Computed values

formula  space group  method  localised surface plasmon Q factor (−ε1/ε2) for 555 nm light  reflectance at 555 nm [%]
Mg2TiO3  P-3m1  r2SCAN  0.00  39